H on O's site in a stack of amorphous HfO2 between TiN(001) electrodes, 1.8 Å from the outermost atomic plane of the electrode at interface 1, coordinated by 2 Hf and 1 Ti, 8.6×10¹³ cm⁻² | HSE06 (remark: one site in one model) | number of Bader electrons that the electrode gains from the defect: 0.50 | Bader charge of the H atom: -0.64 e